{"formula": "BaBiTe2F", "sg": "C2/m", "xc": "rVV10", "enthalpy of formation [eV atom⁻¹]": -1.66}
{"formula": "Ag3BiSe4", "sg": "C2/m", "xc": "PET-OMAD-S (machine-learned potential)", "enthalpy of formation [eV atom⁻¹]": -0.13}
{"formula": "Ni2Pd4Co3In3", "sg": "P3m1", "xc": "rSCAN", "remark": "doubtful: it includes the strain energy of another functional's geometry", "enthalpy of formation [eV atom⁻¹]": -0.13}
{"formula": "Mo3Ir4Co", "sg": "Cmm2", "xc": "r²SCAN+rVV10", "enthalpy of formation [eV atom⁻¹]": -0.05}
{"formula": "Zr2WSi2", "sg": "P4/mbm", "xc": "DFT-PBEsol", "enthalpy of formation [eV atom⁻¹]": -0.81}
{"formula": "Hf6Ga2Si", "sg": "P4/mmm", "xc": "MS2", "remark": "doubtful: it includes the strain energy of another functional's geometry", "enthalpy of formation [eV atom⁻¹]": 0.07}
{"formula": "Lu2NbVO8", "sg": "I-4m2", "xc": "DFT-r2SCAN", "enthalpy of formation [eV atom⁻¹]": -3.31}
{"formula": "Sc6GeTe3Se2", "sg": "C2/m", "xc": "DFT-r2SCAN", "enthalpy of formation [eV atom⁻¹]": -1.48}
{"formula": "BiGaCl6", "sg": "R-3", "xc": "optB88-vdW", "remark": "doubtful: it includes the strain energy of another functional's geometry", "enthalpy of formation [eV atom⁻¹]": -1.17}
{"formula": "Zn3HfRh8", "sg": "P3m1", "xc": "PET-MAD-S 1.6 (machine-learned potential)", "enthalpy of formation [eV atom⁻¹]": -0.17}
{"formula": "AuCu2Hg", "sg": "I-4m2", "xc": "DFT-r2SCAN", "enthalpy of formation [eV atom⁻¹]": 0.08}
{"formula": "Sc6CuTeSe", "sg": "P-62m", "xc": "DFT-r2SCAN", "enthalpy of formation [eV atom⁻¹]": -0.76}
{"formula": "Zr3NbCN3", "sg": "P4/mmm", "xc": "MACE-MPA-0 (machine-learned potential)", "enthalpy of formation [eV atom⁻¹]": -1.42}
{"formula": "Ta2W2Cu", "sg": "I4/mmm", "xc": "DFT-HSE06", "enthalpy of formation [eV atom⁻¹]": 0.08}
{"formula": "NbRh", "sg": "P2/m", "xc": "BLYP", "remark": "doubtful: it includes the strain energy of another functional's geometry", "enthalpy of formation [eV atom⁻¹]": -0.39}
{"formula": "SrNiZnSi", "sg": "R3m", "xc": "r²SCAN-L", "remark": "doubtful: it includes the strain energy of another functional's geometry", "enthalpy of formation [eV atom⁻¹]": -0.37}
{"formula": "Cd3Hg2ZnSe6", "sg": "P3m1", "xc": "DFT (LDA)", "enthalpy of formation [eV atom⁻¹]": -0.41}
{"formula": "B4NP2As", "sg": "Pm", "xc": "DFT (LDA)", "remark": "doubtful: it includes the strain energy of another functional's geometry", "enthalpy of formation [eV atom⁻¹]": -0.27}
{"formula": "NbPt5Pd2", "sg": "I4/mmm", "xc": "DFT-HSE06", "remark": "doubtful: it includes the strain energy of another functional's geometry", "enthalpy of formation [eV atom⁻¹]": -0.49}
{"formula": "BiAlO3", "sg": "R-3c", "xc": "WC", "enthalpy of formation [eV atom⁻¹]": -2.21}
{"formula": "PbSi3CGe3", "sg": "P3m1", "xc": "rSCAN", "remark": "doubtful: it includes the strain energy of another functional's geometry", "enthalpy of formation [eV atom⁻¹]": 0.31}
{"formula": "CaZn", "sg": "Cmcm", "xc": "DFT-r2SCAN", "enthalpy of formation [eV atom⁻¹]": -0.25}
{"formula": "VW3S2Se6", "sg": "P-6m2", "xc": "r²SCAN+D3(BJ)", "remark": "doubtful: it includes the strain energy of another functional's geometry", "enthalpy of formation [eV atom⁻¹]": -0.77}
{"formula": "SrCuO2", "sg": "Cmmm", "xc": "N12", "enthalpy of formation [eV atom⁻¹]": -1.58}